Simulation summary

## MgTl2SiTeSe3 in Cm
PBEsol+SOC results
harmonic mean of the directional hole effective masses: 0.401 mₑ

## Cs2K2ZrSe4 in C222
TPSS results
calculated band gap: 2.77 eV

## BaZnGeS4 in P21/m
PET-OMAD-S (machine-learned potential) results
lowest zone-center optical phonon frequency (negative if imaginary): -71.84 1/cm

## ferric antimonate in I41md, +1.2% biaxial strain in the (001) plane
r²SCAN results
remark: doubtful: the result may have an error that comes from the set-up or the analysis
maximum site-projected spin moment: 4.019 μ_B

## Np in P4/nmm, +3% biaxial strain in the (001) plane, other dimensions held
r²SCAN results
average nearest-neighbor distance: 2.571 angstrom
distance from neptunium to the closest atom in its first coordination shell: 2.571 angstrom
longest Np–X distance (X = first-shell neighbor): 2.571 angstrom

## ZrRhGa in P-6m2
r²SCAN results
DOS near EF (about ±0.2 eV): 0.631 states/eV per atom
mean Fermi velocity ⟨vF⟩: 4.803 10⁵ m/s
VRH shear modulus G: 49.67 GPa
Hill Young's modulus EH: 134.9 GPa
relative energy E_rel (reference: P-62m structure): 103.9 meV atom⁻¹
Poisson's ratio νH in the Hill approximation: 0.358

## cubic trivanadium silicide, +1% uniaxial strain along [110], other dimensions held
PBEsol results
DOS near EF (about ±0.2 eV): 1.520 states/eV per atom
strain energy: 0.990 meV atom⁻¹
applied uniaxial stress (σ > 0 for tension): 2.850 GPa

## FeTi2Ga2 in P4/mbm
PBEsol results
magnetic moment per atom: 0.17 μ_B/atom

## VAlO3 in P63/mmc, spins up-up-down-down
PBEsol results
maximum site-projected spin moment: 1.850 μ_B
energy with respect to the calculation started from parallel spins: 0.055 meV per V atom
DOS near EF (about ±0.4 eV): 0.532 states/eV per atom

## WCo7 in Fm-3m, -1% biaxial strain in the (001) plane
v2-sregTM results
DOS near EF (about ±0.2 eV): 0.827 states/eV per atom
near-EF spin polarization: -68.27 %
maximum site-projected spin moment: 2.016 μ_B

## TaCrIr6 in P4/mmm
MACE-MPA-0 (machine-learned potential) results
VRH shear modulus G: 220.8 GPa
Hill Young's modulus EH: 548.5 GPa
elastic constant C11: 669.9 GPa
elastic constant C12: 163.5 GPa
elastic constant C13: 234.4 GPa
elastic constant C33: 583.8 GPa

## Mg2Ni2Al in Immm
PBEsol results
ΔHf: -0.29 eV atom⁻¹

## RuAl2 in Fddd, +2.4% uniaxial strain along [010]
AM05 results
strain energy: 7.273 meV atom⁻¹
applied uniaxial stress (σ > 0 for tension): 6.919 GPa

## BaCa2GaO4F in I4/mcm, -3% biaxial strain in the (001) plane
r²SCAN results
calculated smallest direct gap: 5.180 eV

## CdMg7S6Se2 in P3m1, +2% biaxial strain in the (0001) plane
MS0 results
me*: 0.33 mₑ

## CuAl2-type iron digermanide, +2% uniaxial strain along [100]
PBEsol results
near-EF spin polarization: -21.21 %
maximum site-projected spin moment: 1.212 μ_B
strain energy: 4.602 meV atom⁻¹
applied uniaxial stress (σ > 0 for tension): 5.377 GPa
experimental value: unstrained FeGe2 (I4/mcm): ordered moment 1 μB (for Fe, 4.2 K, approximate)

## BaAg2ZnSn in Imm2
r2SCAN+SOC results
volume per atom: 24.9 A^3/atom

## Sn7Pb6Si in R3m
PET-MAD-S 1.6 (machine-learned potential) results
remark: without LO-TO splitting
highest optical phonon frequency at Γ: 278 1/cm

## PbSrCrSnO6 in F-43m
MACE-MPA-0 (machine-learned potential) results
lowest zone-center optical phonon frequency (negative if imaginary): -165.3 1/cm

## Sn8GePb7 in P-4, -2.4% biaxial strain in the (110) plane, other dimensions held
WC results
DOS near EF (about ±0.4 eV): 0.174 states/eV per atom

## Sc3Pd2Ag in P4/mmm
r2SCAN+rVV10 results
ΔHf: -0.71 eV atom⁻¹

## dicobalt carbide in Pbcn
PBEsol+DMFT results
largest persistent d-electron local moment in the paramagnet: 0.234 μ_B
largest instantaneous d-shell magnetic moment: 1.451 μ_B
QP mass enhancement: 1.578

## Cs4Mg2Cd2Sb3P in Fmm2, at 1.5 GPa
GLLB-SC results
calculated band gap: 1.05 eV

## Sr2NiTaO6 in Fm-3m
CHGNet 0.3.0 (machine-learned potential) results
remark: without LO-TO splitting
highest optical phonon frequency at Γ: 843 1/cm